Calculations on CaWO4 in I41/a with HSE06+BSE yield a binding energy of the lowest direct exciton of 1.476 eV, an energy of the lowest bright exciton of 4.681 eV and a refractive index at 589 nm with excitons of 2.030. Measurements on CaWO4 (I41/a) find a refractive index of 1.92 (scheelite, at 589 nm, mean index). With DFT-PBEsol, we obtain for titanium tantalum vanadium germanide (TiTaV2Ge2) in P4mm a lowest optical phonon at the zone centre (negative if imaginary) of 94.32 cm⁻¹.